m-hafnium oxide, Sc replacing Hf adjacent to Zr replacing Hf (ScHf–ZrHf), q = +1, S = 1, approximate C1 symmetry / r²SCAN on HSE06 geometries / total net spin on hafnium atoms -0.06 electrons / total net spin on oxygen atoms 2.08 electrons / total net spin on scandium atoms -0.02 electrons / total net spin on zirconium atoms 0.00 electrons